Computed values

Calculations on a neutral tellurium vacancy (VTe) in Ga$_2$SrTe$_4$ (space group Cccm) (tellurium-rich environment) with r2SCAN+rVV10 yield a formation energy of 2.29 eV.

Calculations on a neutral vanadium vacancy ($\mathrm{Vac_{V}}$) in VTi$_2$O$_4$ (space group Imma) (vanadium-rich environment) with r2SCAN+U yield a formation energy of -0.01 eV.

With r2SCAN+rVV10, we obtain for a neutral Cd vacancy in CdInSbTe (space group R3m) (Cd-rich) a formation energy of 2.04 eV.

Calculations on a neutral Se vacancy in CdZn3Se4 (space group P-43m) (Se-rich) with HSE06 yield a formation energy of 3.53 eV.

With r2SCAN+rVV10, we obtain for a neutral sulfur vacancy (VS) in SnCdAg$_2$Te$_3$S (space group Cm) (sulfur-rich environment) a formation energy of 1.74 eV.

Calculations on a neutral aluminum vacancy (VAl) in yttrium orthoaluminate perovskite (aluminum-rich environment) with r²SCAN yield a formation energy of 13.04 eV.

With r2SCAN+rVV10, we obtain for a neutral Se vacancy in Ge2Sb2Se5 (space group P-3m1) (Se-rich) a formation energy of 1.62 eV.

With r2SCAN+U, we obtain for a neutral vanadium vacancy ($\mathrm{Vac_{V}}$) in V$_2$MgO$_4$ (space group I4$_1$/a) (vanadium-rich environment) a formation energy of 3.98 eV.

With r²SCAN, we obtain for a neutral oxygen vacancy (VO) in Ru$_4$Cu$_3$SrO$_{12}$ (space group Im-3) (oxygen-rich environment) a formation energy of 3.71 eV.

With r²SCAN, we obtain for a neutral cadmium vacancy (VCd) in ordered Mg$_{0.5}$Cd$_{0.5}$Se (space group P-4m2) (cadmium-rich environment) a formation energy of 4.17 eV.

With r²SCAN, we obtain for a neutral nitrogen vacancy (VN) in Fe$_2$Ca$_2$N$_3$ (space group C2/m) (nitrogen-rich environment) a formation energy of 2.05 eV.

With r2SCAN+rVV10, we obtain for a neutral iodine vacancy (VI) in InCuI$_4$ (space group I-4) (iodine-rich environment) a formation energy of 2.05 eV.

With r2SCAN+U, we obtain for a neutral O vacancy in Li2MnO2 (space group P-3m1) (O-rich) a formation energy of 6.30 eV.

Calculations on a neutral magnesium vacancy (VMg) in chalcopyrite magnesium germanium phosphide (magnesium-rich environment) with r²SCAN yield a formation energy of 4.26 eV.

With r2SCAN+rVV10, we obtain for a neutral indium vacancy (VIn) in CuAu-I ordered In$_{0.5}$Ga$_{0.5}$As (indium-rich environment) a formation energy of 3.45 eV.

Calculations on a neutral zinc vacancy (VZn) in Zn$_2$MgSe$_3$ (space group Cc) (zinc-rich environment) with r2SCAN+rVV10 yield a formation energy of 4.06 eV.